Simulation summary

Calculations on the reaction C (second layer) + Si (top layer) → C (top layer) + Si (second layer) (direct exchange between the top two layers; the two bonded atoms swap places directly, with no adatom or vacancy to help) on clean Si(001)-2×1, strained by −1.5% in its plane (2.29 nm² cell) with transition-state theory on rev-vdW-DF2//r²SCAN+rVV10 (remark: not checked against measurements; a bare dimer is flat rather than buckled in some state) yield a log10 of the rate constant of crossing the barrier in s⁻¹ (400 °C) of -3.2, a log10 of the rate constant of crossing the barrier in s⁻¹ (600 °C) of 0.6, a log10 of the rate constant of crossing the barrier in s⁻¹ (800 °C) of 2.9 and a log10 of the rate constant of crossing the barrier in s⁻¹ (1000 °C) of 4.6.
Calculations on H2 adsorbed on a full inhibitor layer of trimethoxy(propyl)silane (bound by Si(nPr)(OMe)3 → SiC6H15O3* + ½ H2; 1.9 per nm²) on clean ruthenium (0001) surface (1.57 nm² supercell) with r²SCAN+rVV10 (remark: the adsorbed molecule has a nearly broken bond; the reference surface relaxed to a lower form) yield a change in the cell's dipole moment on adsorption (positive if its positive end points outward) of 0.02 e Å, a change in work function on adsorption of -0.02 eV, a zero-point correction to the adsorption energy of 0.10 eV and a harmonic entropy of adsorption (250 °C, 1 bar) of -117 J/(mol K).
With LDA on PBEsol geometries, we obtain for amorphous Co20Al80 (melt-quenched) (remark: a learned potential made the glass) a density of states at the Fermi level of 0.37 states/(eV atom).
With HSE06-D3//r²SCAN+rVV10, we obtain for atomic F adsorbed on α-cristobalite SiO2(101) with 4.9 Si-H per nm² (coverage 0.61 per nm², reacted: on 1 Si, H came loose from the slab, and in the surface 1 Si-H bond opened) (remark: not checked against measurements; other products may be lower) a reactive adsorption energy from the gas (negative if exothermic) of -2.80 eV.
With LAK, we obtain for CaRh6As4 (P-6m2, no. 187) (crystal structure from r2SCAN) a product ρλ of resistivity and mean free path (constant mean free path, along a) of 19.1 ×10⁻¹⁶ Ω m², a product ρλ of resistivity and mean free path (constant mean free path, along c) of 18.6 ×10⁻¹⁶ Ω m² and a product ρλ of resistivity and mean free path (constant mean free path, from the conductivity's mean over directions) of 19.0 ×10⁻¹⁶ Ω m².
Calculations on (CH3)3CN* → CH3C(CH2)(CH3)N* + H* on the Si-terminated tetragonal MoSi2(112) surface with rev-vdW-DF2 (remark: not checked against measurements; the surface itself rearranges) yield a reaction energy (each species adsorbed separately) of -0.40 eV.
Calculations on a C atom (bonded to 3 H and N; one of 2 alike) of intact adsorbed 1,3-dimethylimidazol-2-ylidene on adsorbate-free Cu(111) (adsorbed at an areal density of 1.14/nm²) with RPBE ΔSCF on r²SCAN+rVV10 geometries (remark: its lab check passed, but had no case like this; the hole is probably overscreened in this small cell) yield a core-level C 1s binding energy (from the Fermi level, calibrated to one measured line) of 286.21 eV.
With DFT-r2SCAN, we obtain for the 3C polytype of SiC (F-43m) in which bismuth substitutes for 1.56% of the carbon atoms (7.6×10²⁰ dopants per cm³) (periodic dopants in charge state q = 0, undoped lattice parameters from r2SCAN, w/o SOC) (remark: not checked against measurements) a number of free electrons per dopant of 1.